First-principles data

compound & case & functional & remark & result \\
\hline
amorphous Hf2Si2O5N2 & reaction Hf-N + H2O → Hf-OH + H-N of one molecule with one Hf-N bond, at one 2.08 Å bond picked as typical, with the attacked Hf bonded to 5 O and 2 N, and the leaving N to 1 Si and 2 Hf at angles of 106° and 122° to the bond, at the transition state & r2SCAN+rVV10 & a learned potential made the glass; other bonds change too; the attacked bond doesn't fully break & Bader charge of the attacked Hf 2.54 e; Bader charge of the leaving N -1.92 e; Bader charge of the molecule's O -1.31 e; Bader charge of the transferred H 0.54 e \\
amorphous phase of HfO2 & reaction Hf-O + H2O → Hf-OH + H-O of one molecule with one Hf-O bond, at one 1.92 Å bond picked for a low transition state and for a low product, with the attacked Hf bonded to 7 O, and the leaving O to 2 Hf at an angle of 113° to the bond, in the product & r2SCAN+rVV10 & a learned potential made the glass; other bonds change too; the attacked bond doesn't fully break & Bader charge of the attacked Hf 2.66 e; Bader charge of the leaving O -1.31 e; Bader charge of the molecule's O -1.33 e; Bader charge of the transferred H 0.66 e \\
amorphous phase of HfSiO4 & reaction Hf-O + HCl → Hf-Cl + H-O of one molecule with one Hf-O bond, at one 2.16 Å bond picked as typical, with the attacked Hf bonded to 7 O, and the leaving O to 1 Si and 2 Hf at angles of 91° and 137° to the bond, before the molecule comes & r2SCAN+rVV10 & a learned potential made the glass & Bader charge of the attacked Hf 2.63 e; Bader charge of the leaving O -1.49 e \\